DFT results

## α-cristobalite SiO2(101) with 4.9 single silanols per nm², reaction O-Ge(OEt)3* + NH3 → O-Ge(NH2)(OEt)2* + EtOH (co-reactant's ligand exchange; following O-H* + Ge(OEt)4 → O-Ge(OEt)3* + EtOH; the grafted Ge is bonded to one O of the surface), 1.63 nm² cell
transition-state theory on HSE06-D3(BJ)//r2SCAN+rVV10 results
remark: r2SCAN+rVV10 missed its lab check on barriers; a higher saddle may lie on the way; the products lie above the transition state
log10 k for the surface reaction of the adsorbed reactant (k in s⁻¹, 300 °C): 4.0
log10 k for the surface reaction of the adsorbed reactant (k in s⁻¹, 400 °C): 5.0

## m-HfO2(-111) surface with mixed hydroxylation, 2.3 bridging and 2.3 terminal OH per nm², reaction O-H* + Sb(OEt)3 → O-Sb(OEt)2* + EtOH (first ligand exchange), slab model with a 1.31 nm² lateral cell
HSE06-D3(BJ)//r2SCAN+rVV10 results
remark: r2SCAN+rVV10 missed its lab check on barriers; other bonds change too; the path ends above the lowest product, and the step's own rise may be far lower; the saddle may be that of another motion
overall energy barrier including desorption (largest rise from any state to a later one): 1.27 eV